Calculated properties

| Formula | Symmetry | Case | Method | Result |
|---|---|---|---|---|
| ZrNbAlC | P-6m2, no. 187 | - | TPSS | density of states within about 0.2 eV of the Fermi level 0.384 states/eV per atom; energy relative to the P63mc structure 5.09 meV/atom |
| Ti3Ir2CuGa2Al | Amm2, no. 38 | - | HISS | density of states within about 0.2 eV of the Fermi level 0.257 states/eV per atom |
| hafnium mononitride (HfN) | P63/mmc, no. 194 | - | WC | density of states within about 0.2 eV of the Fermi level 0.262 states/eV per atom; mean Fermi velocity 5.263 10⁵ m/s |
| HfFe5 | F-43m, no. 216 | at 2.5 GPa | r²SCAN+rVV10 | density of states within about 0.2 eV of the Fermi level 0.368 states/eV per atom; spin polarisation near the Fermi level -30.48 %; largest spin moment on one atom 3.025 μB |
| MoCuNi2 | I4/mmm, no. 139 | - | r2SCAN | density of states within about 0.2 eV of the Fermi level 1.101 states/eV per atom; mean Fermi velocity 1.991 10⁵ m/s; Drude plasma energy (mean over directions) 3.587 eV; Drude plasma energy (in the basal plane) 3.625 eV; resistivity times mean free path, ρλ (mean over directions) 8.989 10⁻¹⁶ Ω m²; resistivity times mean free path, ρλ (in the basal plane) 9.136 10⁻¹⁶ Ω m² |
| EuMn2P2 | P-3m1 | - | PBEsol | density of states within about 0.2 eV of the Fermi level 0.845 states/eV per atom; spin polarisation near the Fermi level 38.19 %; largest spin moment on one atom 6.571 μB |
| Rh5Zn | P4/mmm, no. 123 | biaxial ε∥ = +1.6%, (001) plane | HSE06 | density of states within about 0.2 eV of the Fermi level 0.839 states/eV per atom; energy relative to the unstrained cell 7.225 meV/atom; mean in-plane stress, positive in tension 4.973 GPa |
| SrCuZn2In | Imm2 | - | HSE06 | density of states within about 0.2 eV of the Fermi level 0.458 states/eV per atom |